## AlAs(110) surface, 6.0 Å thick
PBE+D3(BJ) results
CBM depth below vacuum: 5.05 eV
expt.: AlAs (F-43m): electron affinity = 3.5 eV (300 K)